First-principles data

With PBE, we obtain for ordered Hf0.5Ti0.5O2 [I-4m2] (at 5 GPa) (remark: doubtful) a lowest Γ-point phonon frequency excluding acoustic modes (imaginary reported as negative) of -99.45 cm^-1.